First-principles data

At the GGA-PBE level, La2ScAlO6 (R-3) (remark: doubtful: the cell and its end members may not have kept one structure) shows a ΔH_mix relative to LaAlO3 (R-3c) and LaScO3 (R-3c) of 5.691 meV/atom.